Calculated properties

reaction Ir(C2H4)2(Cp)* → Ir(C2H4)2* + (Cp)* on Ir(211) by rev-vdW-DF2 (remark: this method missed its lab check; an adsorbate's ring lies on the surface, and has nearly left its metal; the saddle has no imaginary mode on a rigid slab; it probably has a faster way to split) -> activation barrier from the adsorbed reactant 0.01 eV
a Ga vacancy near the interface of HfO2 on GaN(0001), 3.5 Å into the GaN from interface 1, the Ga face, (0001), of GaN against HfO2, at a site bonded to 4 N by hybrid DFT (HSE06) (remark: one site in one model; this method missed its lab check) -> effective correlation energy U (charge -2) 0.48 eV
anatase titanium dioxide [I4₁/amd, No. 141], copper-on-titanium substitution (Cu_Ti), M_tot = 2 μ_B at q = -1, M_tot = 1 μ_B at q = -2 by DD-r2SCAN -> transition level above valence band (-1/-2) 1.97 eV, transition level below conduction band (-1/-2) 2.00 eV
cyclo-[CH₂CH₂CH₂CHCH] on Al-terminated NiAl(100) by r2SCAN+rVV10//rev-vdW-DF2 (remark: the same calculation in rev-vdW-DF2 missed its lab check on binding energies) -> harmonic free energy of adsorption at 10 Pa (200 °C) -0.61 eV, harmonic free energy of adsorption at 10 Pa (300 °C) -0.33 eV, harmonic free energy of adsorption at 10 Pa (400 °C) -0.06 eV
F/a-HfO₂ at 6.7 F atoms nm⁻², Cl atom (bonded to Zr, and to Hf of the surface; one of 2 alike) of intact adsorbed ZrCl4, coverage = 0.84/nm2 by r2SCAN ΔSCF on r2SCAN+rVV10 geometries (remark: not checked against measurements; one small patch, and a learned potential made the glass; the surface is metastable, as it has a lower form; a bond of the surface opens) -> core-level Cl 2p3/2 binding-energy shift (relative to Cl bonded to Zr in gaseous ZrCl4) -1.08 eV, initial-state part of the Cl 2p3/2 shift (relative to Cl bonded to Zr in gaseous ZrCl4) -0.05 eV, final-state (screening) part of the Cl 2p3/2 shift (relative to Cl bonded to Zr in gaseous ZrCl4) -1.03 eV
monoclinic zirconia, niobium–magnesium defect pair (Nb_Zr–Mg_Zr), charge -2, spin 1/2, about C1 symmetry, nucleus: O with 1 Zr at 1.98 Å, 1 Nb at 1.99 Å and 1 Mg at 2.16 Å, 1.99 Å from the atom with the most spin by r2SCAN on HSE06 geometries (remark: the sign means little, as η is near 1) -> quadrupole coupling eQVzz/h of ¹⁷O -1.53 MHz
InGaZnO₄ (IGZO) [P2/m, No. 10], tungsten–nitrogen defect pair (W_In–N_O), Ga and Zn ordered in rows, charge +1, spin 1/2, on the In site with 6 O at a mean 2.19 Å and the O site with 1 Ga and 3 In at a mean 2.15 Å, about Cs symmetry, nucleus: W with 1 N at 1.80 Å and 5 O at 2.02 to 2.33 Å, part of the defect and with the most spin by r2SCAN on HSE06 geometries (remark: transition-metal guests' couplings missed their lab check; sensitive to the k-mesh; rough, as it's sensitive to the k-mesh; the orbital term is left out, and may be large; the isotropic part lacks core polarization; in a test radical the isotropic part was over 25% off the all-electron value) -> axial ¹⁸³W hyperfine coupling b (A∥ = a + 2b) -27.5 MHz
O interstitial in an amorphous Ga-Zn mixed oxide (Ga:Zn = 1:1 by moles of metal), where the defect of charge 0 is a peroxide species, first O coordinated to Ga at 1.93 Å and Zn at 2.02 Å, second to Zn at 1.96 and 1.96 Å by DFT (r2SCAN) (remark: a learned potential made the glass; not checked against measurements, and a related check on crystals missed; a single hole may be bound too weakly; one site in one model; may include the glass's own relaxation) -> transition level below conduction band (0/-1) 1.22 eV, transition level below conduction band (-1/-2) 1.19 eV, transition level above valence band (0/-1) 0.68 eV, transition level above valence band (-1/-2) 0.70 eV
Ru (ruthenium) [P6₃/mmc, No. 194], ordered alloy with Rh on 1 of 16 Ru sites, P6̄m2 Ru₁₅Rh cell, zero net charge, [0001] tensile loading, transverse and shear stresses relaxed by DFT-PBEsol -> true tensile stress (at 1% tensile strain) 5.86 GPa, true tensile stress (at 2.5% tensile strain) 14.1 GPa, true tensile stress (at 5% tensile strain) 26.5 GPa, true tensile stress (at 7.5% tensile strain) 36.8 GPa, true tensile stress (at 8.8% tensile strain) 40.8 GPa, true tensile stress (at 10% tensile strain) 43.1 GPa
HCOOH* → HCO* + OH* on CO-precovered Mo(321) (9.0 CO/nm²), periodic surface cell of 1.11 square nanometres by RPBE//rev-vdW-DF2 (remark: the layer has a lower arrangement that the search missed; the barrier may be too high, as the path starts above the reactants' lowest state; the layer rearranges into a higher form than its reference, and a lower one may exist; the search may have missed a lower arrangement of the layer) -> energy of the transition state less that on the clean surface, both relative to the gas 0.79 eV
a-MgSiO₃, reaction Mg-O + NH3 → Mg-NH2 + H-O of one molecule with one Mg-O bond, at one 1.88 Å bond picked for a low product, with the attacked Mg bonded to 4 O, and the leaving O to 1 Si and 2 Mg at angles of 118° and 119° to the bond, with the molecule beside it, before it reacts by r2SCAN+rVV10 (remark: a learned potential made the glass; other bonds change too) -> Bader charge of the attacked Mg 1.69 e, Bader charge of the leaving O -1.63 e, Bader charge of the molecule's N -1.32 e, Bader charge of the transferred H 0.42 e
fragmentation of adsorbed SiH₂Cl₂ into adsorbed SiHCl₂ and one hydrogen adatom on the Si-terminated (112) face of tetragonal WSi₂ with silicon predeposited at an areal density of 14.5 atoms/nm², periodic surface cell of 1.24 square nanometres by harmonic transition-state theory on rev-vdW-DF2 (remark: this method missed its lab check on clean surfaces' barriers; the surface itself rearranges; the layer rearranges into a lower form than its reference; the search may have missed a lower arrangement of the layer) -> log10 of the reaction probability per collision from the gas (300 °C) -1.6
slab of Si(110) whose top-layer atoms are each capped with one F, etch step (*Si)(*SiF)2SiF + H2O(g) → (*Si)(*SiF)2Si(OH) + HF(g) (H2O replacing F), lateral cell size: 1.25 nm² by r2SCAN+rVV10 (remark: its k-points omit Γ, so the gap may be too wide) -> lowest unoccupied level of the slab (after the step, with any gaseous product gone, relative to vacuum) -4.89 eV
unbroken Ge-O bond near the Al₂O₃-on-Ge(001) interface, 0.1 Å into the amorphous Al2O3 from interface 1, the upper (001) face of Ge against Al2O3, total charge 0, reaction: Ge-O + H2 → Ge-H + H-O by r2SCAN + harmonic transition-state theory (remark: one path at one site in one model; only H's modes are counted; no tunnelling; not checked against measurements) -> kinetic isotope effect on the forward rate, hydrogen over deuterium (at 125 °C) 1.5, kinetic isotope effect on the forward rate, hydrogen over deuterium (at 400 °C) 1.6, kinetic isotope effect on the reverse rate, hydrogen over deuterium (at 125 °C) 2.2, kinetic isotope effect on the reverse rate, hydrogen over deuterium (at 400 °C) 1.6
ZnTe (zinc telluride), carbon-on-zinc substitution (C_Zn) by G₀W₀@r2SCAN + r2SCAN+rVV10 relaxation energies (remark: spin-orbit coupling matters here, and is left out; not converged with the cell's size; not checked against measurements) -> transition level above valence band (+1/0) 0.69 eV
Ge (germanium), substitutional copper dopant (Cu_Ge), at the measured lattice, charge -2, spin 1/2, about Cs symmetry, nucleus: Ge with 4 Ge at 2.45 Å, 4.09 Å from the atom with the most spin, mean of 3 alike by PBEsol on HSE06 geometries (remark: probably depends on the cell's size; sensitive to the k-mesh) -> net spin on the atom (in its Voronoi cell) 0.017 electrons